## reaction SbOF2(g) + e⁻ → SbF2⁺(g) + O⁻(g) + e⁻
CCSD(T)//ωB97X-D3(BJ) results
remark: not checked against measurements
thermochemical threshold energy at 0 K: 10.37 eV

## the gas-phase dissociative ionization e⁻ + RhOF → RhF + O⁺ + 2 e⁻
CCSD(T)//ωB97X-D3(BJ) results
remark: not checked against measurements; a large triples correction
thermochemical threshold energy at 0 K: 17.80 eV

## gas-phase dissociative electron attachment e⁻ + ZnMe(OCH2CF3) → ZnMe⁻ + OCH2CF3
B2GP-PLYP-D3(BJ)//ωB97X-D3(BJ) results
remark: not checked against measurements
thermochemical threshold energy at 0 K: 3.27 eV

## gas-phase reaction e + GeCl2I2 → GeCl2I + I⁺ + 2e
CCSD(T)//ωB97X-D3(BJ) results
remark: not checked against measurements
thermochemical threshold energy at 0 K: 12.68 eV

## reaction SnHF(g) + e⁻ → SnH⁺(g) + F⁻(g) + e⁻
CCSD(T)//ωB97X-D3(BJ) results
remark: not checked against measurements
thermochemical threshold energy at 0 K: 8.90 eV

## dissociative ionization of gaseous RuO2(OH) to RuO2⁺ + OH + 2e⁻ by electron impact
CCSD(T)//ωB97X-D3(BJ) results
remark: not checked against measurements; some of this molecule's thresholds have a large triples correction
thermochemical threshold energy at 0 K: 13.13 eV

## gas-phase ion-pair formation e⁻ + InHMeCl → InHMe⁺ + Cl⁻ + e⁻
ωB97M-V//ωB97X-D3(BJ) results
remark: not checked against measurements
thermochemical threshold energy at 0 K: 6.92 eV

## gas-phase dissociative electron attachment e⁻ + Ni(MeCp)(allyl) → Ni(allyl) + MeCp⁻
B2GP-PLYP-D3(BJ)//ωB97X-D3(BJ) results
remark: not checked against measurements
thermochemical threshold energy at 0 K: 2.66 eV

## dissociative electron ionisation of an isolated NH2Br molecule into NH2⁺, atomic bromine and 2 outgoing electrons
B2GP-PLYP-D3(BJ)//ωB97X-D3(BJ) results
remark: not checked against measurements
thermochemical threshold energy at 0 K: 13.11 eV

## dissociative ionization of gaseous Ta(CF3)Cl4 to TaCl4⁺ + CF3 + 2e⁻ by electron impact
r2SCAN-D4//ωB97X-D3(BJ) results
remark: not checked against measurements
thermochemical threshold energy at 0 K: 9.13 eV

## gas-phase dissociative ionization e⁻ + ScH(OMe)2 → ScH(OMe) + OCH3⁺ (rearranged) + 2 e⁻
ωB97M-V//ωB97X-D3(BJ) results
remark: not checked against measurements
thermochemical threshold energy at 0 K: 12.17 eV

## dissociative electron ionisation of an isolated SbHCl2 molecule into SbHCl⁺, atomic chlorine and 2 outgoing electrons
r2SCAN-D4//ωB97X-D3(BJ) results
remark: not checked against measurements
thermochemical threshold energy at 0 K: 11.87 eV

## gas-phase dissociative electron attachment e⁻ + Zn(iPr) → Zn + iPr⁻
PBE0-D3(BJ)//ωB97X-D3(BJ) results
remark: not checked against measurements
thermochemical threshold energy at 0 K: 0.72 eV

## the gas-phase dissociative electron attachment e⁻ + RuOBr3 → RuOBr2⁻ + Br
B2GP-PLYP-D3(BJ)//ωB97X-D3(BJ) results
remark: not checked against measurements
thermochemical threshold energy at 0 K: -0.77 eV

## the gas-phase dissociative ionization e⁻ + SiCl(NH2) → SiCl⁺ + NH2 + 2 e⁻
CCSD(T)//ωB97X-D3(BJ) results
remark: not checked against measurements
thermochemical threshold energy at 0 K: 11.79 eV

## gas-phase dissociative ionization e⁻ + Ti(OMe)4(OH2) → Ti(OMe)4⁺ + H2O + 2 e⁻
r2SCAN-D4//ωB97X-D3(BJ) results
remark: not checked against measurements
thermochemical threshold energy at 0 K: 8.91 eV

## gas-phase dissociative ionization e⁻ + 1-C4F8 → CF2CFCF2CF2 + F⁺ + 2 e⁻, parent molecule: octafluoro-1-butene
PBE0-D3(BJ)//ωB97X-D3(BJ) results
thermochemical threshold energy at 0 K: 22.60 eV

## reaction N2H(g) + e⁻ → N2⁺(g) + H⁻(g) + e⁻, parent molecule: diazenyl radical
PBE0-D3(BJ)//ωB97X-D3(BJ) results
remark: not checked against measurements; the neutral has a lower form
thermochemical threshold energy at 0 K: 15.05 eV

## gas-phase dissociative electron attachment e⁻ + MoOCl(OiPr) → MoOCl + OiPr⁻
r2SCAN-D4//ωB97X-D3(BJ) results
remark: not checked against measurements
thermochemical threshold energy at 0 K: 2.46 eV

## gas-phase ion-pair formation e⁻ + RuCpCl(CO)2 → RuCpCl(CO)⁻ + CO⁺ + e⁻
ωB97M-V//ωB97X-D3(BJ) results
remark: not checked against measurements
thermochemical threshold energy at 0 K: 13.91 eV

## the gas-phase dissociative ionization e⁻ + HNiPr2 → CH3CHNHCH(CH3)2⁺ + CH3 + 2 e⁻, parent molecule: diisopropylamine
ωB97M-V//ωB97X-D3(BJ) results
thermochemical threshold energy at 0 K: 8.50 eV

## gas-phase ion-pair formation e⁻ + Pt(CO)2(CNMe) → Pt(CO)(CNMe)⁻ + CO⁺ + e⁻, CNMe: methyl isocyanide
r2SCAN-D4//ωB97X-D3(BJ) results
remark: not checked against measurements
thermochemical threshold energy at 0 K: 14.10 eV

## ion-pair process e⁻ + Ni(CO)3(PF3) → [Ni(CO)2(PF3)]⁻ + [CO]⁺ + e⁻ (gas phase)
B2GP-PLYP-D3(BJ)//ωB97X-D3(BJ) results
remark: not checked against measurements
thermochemical threshold energy at 0 K: 14.48 eV

## the gas-phase dissociative ionization e⁻ + Rh(acac)(CO) → Rh(CO) + acac⁺ (rearranged) + 2 e⁻, acac: acetylacetonato
r2SCAN-D4//ωB97X-D3(BJ) results
remark: not checked against measurements
thermochemical threshold energy at 0 K: 12.11 eV

## ion-pair production in the gas phase (e + RuH(PF3)4 → RuH(PF3)3⁺ + PF3⁻ + e)
ωB97M-V//ωB97X-D3(BJ) results
remark: not checked against measurements
thermochemical threshold energy at 0 K: 9.31 eV

## the gas-phase dissociative ionization e⁻ + SnH2Cl2 → SnH2Cl + Cl⁺ + 2 e⁻
PBE0-D3(BJ)//ωB97X-D3(BJ) results
remark: not checked against measurements
thermochemical threshold energy at 0 K: 16.82 eV

## gas-phase reaction e + Si(CF3)Cl3 → Si(CF3)Cl2 + Cl⁺ + 2e
CCSD(T)//ωB97X-D3(BJ) results
remark: not checked against measurements
thermochemical threshold energy at 0 K: 17.65 eV

## gas-phase negative ion formation via e⁻ + GeF3(OH) → GeF2(OH) + F⁻
r2SCAN-D4//ωB97X-D3(BJ) results
remark: not checked against measurements
thermochemical threshold energy at 0 K: 1.93 eV

## the gas-phase dissociative ionization e⁻ + WF(NH2) → W(NH2)⁺ + F + 2 e⁻
ωB97M-V//ωB97X-D3(BJ) results
remark: not checked against measurements; a ground state's spin is unsure
thermochemical threshold energy at 0 K: 13.11 eV

## gas-phase ion-pair formation e⁻ + GeEt3Cl → GeEt3⁺ + Cl⁻ + e⁻
ωB97M-V//ωB97X-D3(BJ) results
remark: not checked against measurements
thermochemical threshold energy at 0 K: 6.98 eV

## the gas-phase dissociative electron attachment e⁻ + Sb(NH2)3 → Sb(NH2)2 + NH2⁻
B2GP-PLYP-D3(BJ)//ωB97X-D3(BJ) results
remark: not checked against measurements
thermochemical threshold energy at 0 K: 2.24 eV

## gas-phase negative ion formation via e⁻ + OsF5 → OsF4 + F⁻
PBE0-D3(BJ)//ωB97X-D3(BJ) results
remark: not checked against measurements; a ground state's spin is unsure
thermochemical threshold energy at 0 K: -0.11 eV